We ran r2SCAN + T-matrix and Boltzmann transport on Er on Ge's site in zinc-blende GeSi (F-43m) (ordered model, charge +1, Er relaxed off the site, no free-carrier scattering, 1e20 defects/cm³) (remark: this method missed its lab check on dopants that give free carriers; the real, disordered material conducts heat much less well; sensitive to a small gap between the defect's levels) and found that its reduction of the lattice thermal conductivity at 300 K is 78 % and its added thermal resistivity at 300 K is 28 m K/kW.

We ran CCSD(T)//PBE0-D3(BJ) on the gas-phase reaction NiI2 + NH3 → NiI(NH2) + HI (remark: not checked against measurements; the program warned about an electronic state) and found that its reaction enthalpy at 298 K is 100.3 kJ/mol.

When the reaction Ni(CH3CH(CH2)NCHCHNCH(CH3)CH3)(iPr-dad)* → Ni(iPr-dad)* + CH3CH(CH2)NCHCHNCH(CH3)CH3* on Al-terminated NiAl(100) (iPr-dad: 1,4-diisopropyl-1,4-diazabutadiene) is calculated with optB88-vdW//rev-vdW-DF2 (remark: this method puts whole depositions too far uphill), the reaction energy (each species adsorbed separately) is -1.05 eV.

We ran HSE06 ΔSCF on r2SCAN+rVV10 geometries on a surface Al atom (bonded to 3 N, and to N of the adsorbate; 0.1 Å above the adsorbate-free surface's top heavy atom; one of 3 alike) beside reacted Hf(NEtMe)4 (split into C9H24HfN3 (on Al and N) and C3H8N (on Al)) on AlN(10-10) (clean surface) (areal coverage of 0.59 per square nanometer) (remark: its lab check passed, but had no case like this; other products may be lower) and found that its core-level Al 2p3/2 binding-energy shift (relative to the substrate's own line) is 0.45 eV.